Simulation summary

Task: estimate the ωB97X-D3(BJ) result for the gas-phase insertion reaction of SiHCl with InF3 giving In(SiHClF)F2.
Answer: In-F distance (reacting bond in the first reactant) 1.92 Å, In-F Mayer bond order (reacting bond in the first reactant) 0.91 and Hirshfeld charge on the In in the first reactant 0.99 e